crystal, symmetry, system, functional, remark, highest Γ-point phonon frequency [cm⁻¹]
ZnBaTe2O7, No. 40, -, MACE-MPA-0 (machine-learned potential), without LO-TO splitting, 736
TaMg3N3, No. 63, "biaxial ε∥ = +1%, (100) plane", PBEsol, without LO-TO splitting, 849
1T-chromium ditelluride, -, -, LDA, without LO-TO splitting, 240
tin diselenide, No. 43, -, MACE-MPA-0 (machine-learned potential), without LO-TO splitting, 232
Ga2AuV, No. 123, -, PET-OMat-S (machine-learned potential), without LO-TO splitting, 272
Cu2Ca2SiGe, No. 187, lattice fixed to that of Ca2Zn2SiGe, HSE06, without LO-TO splitting, 257
Sn4PtPd, No. 123, -, HSE06, without LO-TO splitting, 171
CdZn2SeTe2, P2, +2.4% uniaxial strain along [010], HSE06, without LO-TO splitting, 197
CsPSSe2, Immm, -0.8% uniaxial strain along [100], r2SCAN, without LO-TO splitting, 518
ZnAgMgSr, No. 160, -, HSE06, without LO-TO splitting, 257
TiIr2Al, Fm-3m, on the lattice of TiCo2Al, rVV10, without LO-TO splitting, 397
SnSi2Ge3, Cm, -1% biaxial strain in the (001) plane, r2SCAN, without LO-TO splitting, 473